{"compound": "HfZr₂N₃", "space_group": "No. 164", "method": "r2SCAN", "resistivity times mean free path along worst axis [×10⁻¹⁶ Ω m²]": 8.28}
{"compound": "NiCrTiS₄", "space_group": "No. 74", "method": "r2SCAN", "elastic constant (C44) [GPa]": 48.3, "elastic constant (C55) [GPa]": 43.1, "elastic constant (C66) [GPa]": 50.5}
{"compound": "SrMgSn₆", "space_group": "No. 38", "method": "r2SCAN", "wavelength (dip in reflectance) [nm]": 600, "reflectance (dip in reflectance) [%]": 65}
{"compound": "LaIr2Al5", "space_group": "Immm", "method": "r2SCAN", "states at the Fermi level per eV per atom of its element (La 5d)": 0.49, "states at the Fermi level per eV per atom of its element (La 4f)": 0.11, "states at the Fermi level per eV per atom of its element (Ir 5d)": 0.41, "states at the Fermi level per eV per atom of its element (Al 3p)": 0.30}
{"compound": "Mn₂₂AlC₆", "space_group": "No. 225", "method": "r2SCAN", "volume [Å³ per atom]": 10.6}
{"compound": "RbKAgF₆", "space_group": "No. 8", "method": "HSE06", "computed least direct gap [eV]": 2.14}
{"compound": "C₉H₇ClN₂", "space_group": "No. 2", "method": "r2SCAN+rVV10 shifted to the HSE06 gap", "onset of direct absorption at 1 per μm [eV]": 3.75, "computed onset above band gap [eV]": 0.04, "onset of direct absorption at 10 per μm [eV]": 3.91, "direct absorption at 589 nm [per μm]": 0.00, "efficiency of an ideal solar cell 0.5 μm thick by direct absorption [%]": 0.4}
{"compound": "Mg₂TiIr₃", "space_group": "No. 65", "method": "r2SCAN", "absorption of a small sphere in water (400 to 700 nm) [μm²/μm³]": 12, "absorption of a small sphere in water (700 to 1350 nm) [μm²/μm³]": 6.1}
{"compound": "PdRh₂Se₄", "space_group": "No. 227", "method": "r2SCAN", "shear modulus [GPa]": 23.5, "Young's modulus [GPa]": 65.7, "Poisson ratio": 0.40, "density [g/cm³]": 7.42, "hydrostatic bulk modulus [GPa]": 108, "universal anisotropy index": 0.21}
{"compound": "YRhPtSi₂", "space_group": "No. 129", "method": "r2SCAN", "electrons per atom (filled shells, Y 4d)": 2.1, "band centre from the Fermi level (filled shells, Y 4d) [eV]": -2.99, "electrons per atom (filled shells, Rh 4d)": 8.4, "band centre from the Fermi level (filled shells, Rh 4d) [eV]": -3.36, "electrons per atom (filled shells, Pt 5d)": 8.9, "band centre from the Fermi level (filled shells, Pt 5d) [eV]": -4.91}
{"compound": "LaCoGe", "space_group": "No. 62", "method": "r2SCAN", "mean Bader charge (La) [e]": 1.26, "mean Bader charge (Co) [e]": -0.35, "mean Bader charge (Ge) [e]": -0.90}
{"compound": "Y₂CoAuC", "space_group": "No. 123", "method": "r2SCAN", "nearest neighbours (Co–C) [Å]": 1.82, "nearest neighbours (Y–C) [Å]": 2.50, "nearest neighbours (Y–Au) [Å]": 3.09}
{"compound": "Ca2CuFeO3Se", "space_group": "P4/nmm", "method": "r2SCAN", "net moment [μB per atom]": 0.00}
{"compound": "LaSe₂I₂", "space_group": "No. 2", "method": "HSE06", "computed band gap [eV]": 2.02}
{"compound": "Mg₅In₆Ga", "space_group": "No. 71", "method": "r2SCAN", "plasma frequency [eV]": 7.57, "rms Fermi velocity [×10⁵ m/s]": 11.8, "resistivity times mean free path [×10⁻¹⁶ Ω m²]": 10.5, "lowest plasma frequency [eV]": 6.90, "highest plasma frequency [eV]": 7.96, "resistivity times mean free path along best axis [×10⁻¹⁶ Ω m²]": 9.68}
{"compound": "C₈H₉NO₅S", "space_group": "No. 2", "method": "r2SCAN+rVV10", "elastic constant (C44) [GPa]": 16.0, "elastic constant (C55) [GPa]": 5.7, "elastic constant (C66) [GPa]": 3.3, "elastic constant (C14) [GPa]": 1.0, "elastic constant (C15) [GPa]": 0.7, "elastic constant (C16) [GPa]": 0.8}